First-principles data

We ran r2SCAN on r2SCAN+rVV10 geometries on a surface Ta atom (bonded to H and 10 Ta; level with the adsorbate-free surface's top heavy atom; one of 2 alike) beside the adsorbed product of the step SiHMe3 → SiMe3* + H* on bare Ta(110) surface (adsorbed at a surface density of 0.81 × 10¹⁴ per cm²) (remark: the product may have lower forms) and found that its Bader effective charge of tantalum in the ground state is 0.10 e, its QTAIM charge of Ta in the presence of the core hole, including the hole's charge is -0.60 e and its max–min spread in initial-state Ta 4f7/2 chemical shifts among like atoms is 0.11 eV.